crystal, space group, case, theory, remark, defect formation enthalpy ΔH_f [eV]
monoclinic Ga8P3As5, Cm, "neutral vacant Ga site (site 6 of 8), 32-site supercell, all Δμ = 0 relative to the elemental phases", PBEsol+D3(BJ), doubtful: it includes the strain energy of another functional's geometry, 3.22
trigonal Hf3ZrS2Se6, P3m1, "neutral vacant Se site (site 6 of 6), 36-site supercell, all Δμ = 0 relative to the elemental phases", rVV10, -, 3.04
trigonal LaPdSn, P31m, "neutral vacant Pd site (next to 3 La and 6 Sn), 27-site supercell, all Δμ = 0 relative to the elemental phases", HSE06, doubtful: it includes the strain energy of another functional's geometry, 2.43
monoclinic Ti2PtNiGe2, Pm, "neutral vacant Ge site (site 4 of 8), 48-site supercell, all Δμ = 0 relative to the elemental phases", r2SCAN+rVV10, -, 4.20
triclinic In4Ga3PAs6, P1, "neutral vacant Ga site (site 3 of 3), 28-site supercell, all Δμ = 0 relative to the elemental phases", HSE06, doubtful: it includes the strain energy of another functional's geometry, 4.34
rhombohedral In4NAs2Sb, R3m, "neutral H in an interstitial position, 32-site supercell, all Δμ = 0 relative to the elemental phases", PBEsol, -, -1.49
cubic LiScTl2F6, Fm-3m, "neutral interstitial Tl, 40-site supercell, all Δμ = 0 relative to the elemental phases", MACE-MPA-0 (machine-learned potential), -, 2.60
hexagonal LaRh2Zn3, P6/mmm, "neutral antisite Rh on the Zn sublattice, 36-site supercell, all Δμ = 0 relative to the elemental phases", HSE06, doubtful: it includes the strain energy of another functional's geometry, 0.30
LaFeCoB2, I-4m2, "neutral Fe-on-Co antisite, 25-atom cell, from the pure elements", r2SCAN, -, 0.79
hexagonal Ta4Rh3, P6/mmm, "neutral vacant Ta site (15-fold site), Rh-rich limit, 28-atom supercell", OFR2, doubtful: it includes the strain energy of another functional's geometry, 3.32
rhombohedral V2Mo2Al3, R-3m, "neutral vacant vanadium site, 28-site supercell, all Δμ = 0 relative to the elemental phases", PBEsol, -, 2.07
trigonal InGa5Sb6, P3m1, "neutral vacant Ga site (site 3 of 5), 48-site supercell, all Δμ = 0 relative to the elemental phases", r2SCAN, doubtful, 2.31
trigonal Rb3NaBe2F8, P-3m1, "neutral vacant Rb site (12-fold site), 28-site supercell, all Δμ = 0 relative to the elemental phases", PBEsol, -, 6.62
triclinic Nb4Pt5Ge5, P1, "neutral vacant Ge site (4-fold site), 28-site supercell, all Δμ = 0 relative to the elemental phases", r2SCAN, -, 4.17
CaCuO2, Cmcm, "neutral Ca vacancy, 32-atom cell, from the pure elements", r2SCAN+D3(BJ)-ATM, -, 6.29
orthorhombic ZrSi2C3, Pmm2, "neutral vacant C site (site 4 of 4), 48-site supercell, all Δμ = 0 relative to the elemental phases", SCAN, doubtful: it includes the strain energy of another functional's geometry, 3.52